Simulation summary

Crystal  Symmetry  System  Theory  Remark  Result
monoclinic HfO2  P21/c  interstitial Mo, charge -1, spin 1/2, about C1 symmetry, nucleus: Mo with 5 O at 2.12 to 2.36 Å and 3 Hf at 2.53 to 2.82 Å, part of the defect and with the most spin  DFT-HSE06  -  Voronoi spin population of the atom 0.908 electrons; s-projected spin magnetization within the atom's PAW sphere 0.005 electrons; l = 1 component of the spin population in the atom's PAW sphere -0.002 electrons; d-orbital spin population in the atom's PAW sphere 0.762 electrons
amorphous form of InGaZnO4  -  O atom (neighbours Ga at 1.87 Å (which has 4 O), Zn at 1.93 Å (4 O), In at 2.08 Å (5 O); 2.76 Å from the defect) at an O vacancy (charge +2; the missing O was bonded to 2 In and 1 Zn; nearest metals Zn at 2.0 Å, In at 2.1 Å, In at 2.3 Å, Zn at 2.7 Å and Zn at 3.1 Å), broadening = 1 eV, energy calibrated to expt. ZnO peak  r²SCAN with a full core hole  not checked against measurements; a learned potential made the glass  oxygen K-edge photoabsorption cross section at peak 1 of 3 1.02 Mb; O K-edge absorption cross section at the 2nd of 3 peaks 0.94 Mb; O K-edge absorption cross section at the 3rd of 3 peaks 0.51 Mb
gas-phase reaction SiMe2Cl2 + NH3 → SiMeCl2(NH2) + CH4  -  -  ωB97M(2)//PBE0-D3(BJ)  -  enthalpy of reaction at 298 K -58.6 kJ/mol
the fourth intermediate in the aqueous cleavage of the Si-N bond of Si(NH2)3-NHSiH3 (a cluster model of silicon nitride) by acetic acid  -  3 further explicit waters, etchant at 1 mol/L, associative path; at this point: adduct  ωB97M-V/SMD//B3LYP-D4  -  Si–N(leaving group) Wiberg bond index 0.42; IAO charge on the central Si atom 1.71 e; q_IAO(leaving N) -0.92 e
methylated a-SiO2 (SiOCH model) with 2.8 Si-CH3 and 1.4 OH per nm²  -  thiophene adsorbed, supercell area of 1.45 nm²  transition-state theory on r²SCAN+rVV10  not checked against measurements; one patch of a glass that a learned potential made; the slab may have a lower form  Arrhenius activation energy for molecular desorption (250 °C) 0.44 eV; log10 of the desorption prefactor of the molecularly adsorbed species in s⁻¹ at 250 °C 15.8; 150 °C rate constant for desorption as the intact molecule, as log10(k/s⁻¹) 10.5; 250 °C rate constant for desorption as the intact molecule, as log10(k/s⁻¹) 11.6; 350 °C rate constant for desorption as the intact molecule, as log10(k/s⁻¹) 12.2; 450 °C rate constant for desorption as the intact molecule, as log10(k/s⁻¹) 12.7
gas-phase dissociative ionization e⁻ + FeCpCl(CO) → FeCp(CO) + Cl⁺ + 2 e⁻  -  -  PBE0-D3(BJ)//ωB97X-D3(BJ)  not checked against measurements; a ground state's spin is unsure  thermochemical threshold Eth(0 K) 16.23 eV
gaseous WOF  -  name: fluorooxotungsten  r²SCAN-D4//ωB97X-D3(BJ)  not checked against measurements  vertical ionization energy 9.55 eV; IE_ad 8.74 eV; EA (vertical) 1.45 eV
Ge(100)-(2×1):H with one H per dimer atom  -  etch step (*Ge)GeF3 + HCl(g) → *GeH + GeClF3(g) (HCl breaking the last Ge-Ge back bond; once the site has reacted with 2 HF), in-plane cell area of 1.28 nm²  RPBE//r²SCAN+rVV10  not checked against measurements  E_ads = E(surface + reactant) − E(surface) − E(reactant) 0.01 eV; ΔE_rxn (separated reactants → separated products, best site found) -0.19 eV
free pair of neutral phosphorus and chlorine atoms  -  spin-polarized (unrestricted), lowest state found  scalar-relativistic r²SCAN  -  total spin squared ⟨S²⟩ at an interatomic distance of 1 Å 2.01; total spin squared ⟨S²⟩ at an interatomic distance of 1.1 Å 2.01; total spin squared ⟨S²⟩ at an interatomic distance of 1.2 Å 2.01; total spin squared ⟨S²⟩ at an interatomic distance of 1.3 Å 2.01; total spin squared ⟨S²⟩ at an interatomic distance of 1.4 Å 2.01; total spin squared ⟨S²⟩ at an interatomic distance of 1.5 Å 2.01
the aqueous cleavage of the Si-O bond of Si(OH)-O at a bridgehead of the cage Si(OSiH2O)3SiH (a cluster model of SiO2) by HF  -  3 further explicit waters, etchant at 1 mol/L, associative path  r²SCAN-D4/SMD//B3LYP-D4  this method missed its lab check  activation free energy at 25 °C (largest rise from the reactants or any earlier minimum) 54.3 kJ/mol; lg(k/s⁻¹) per bond from Eyring theory at 25 °C and c(etchant) = 1 mol/L 3.3
gas-phase ion-pair formation e⁻ + c-C4H3F5 → C4H3F4⁺ (SMILES F[C]1CC(F)C1(F)F) + F⁻ + e⁻  -  parent molecule: 1,1,2,2,3-pentafluorocyclobutane  r²SCAN-D4//ωB97X-D3(BJ)  not checked against measurements  thermochemical threshold Eth(0 K) 10.14 eV
loss of one F atom from adsorbed Al(CH3)F to the surface, forming Al(CH3)* and F*, on Al-terminated Al3Ti(110)  -  -  rev-vdW-DF2  this method missed its lab check  activation energy (Ea) relative to the adsorbed reactant state 0.51 eV